Formula & Space group & Case & Method & Remark & Result \\
\hline
IrCuAl$_{2}$ & Cmme & neutral aluminum vacancy (12-fold site), supercell size: 32 atoms, reference: pure elements & DFT-PBE & - & E$_{f}$ 2.10 eV \\
Hf2ZrPtS8 & - & sheet & CHGNet 0.3.0 (machine-learned potential) & - & maximum zone-centre vibrational frequency of the computational cell 290.7 1/cm \\
RuCuAl$_{4}$ & I422 & neutral copper vacancy, supercell size: 24 atoms, reference: pure elements & DFT-PBE & doubtful: it includes the strain energy of another functional's geometry & E$_{f}$ 0.94 eV \\
TaNbC$_{2}$ & P4/mmm & (110) surface plane, film thickness 8.9 Å & WC & - & electron work function 3.58 eV \\